GGA-PBE run on AgCuNiSn, (110) film, about 9 Å thick, with Sb for the outermost Sn finished: density of electronic states g(E) within roughly 0.2 eV on either side of the Fermi level = 0.431 states/eV per atom
optB86b-vdW run on tetragonal ThAgPO [P4/nmm] finished: density of electronic states g(E) within roughly 0.2 eV on either side of the Fermi level = 0.018 states/eV per atom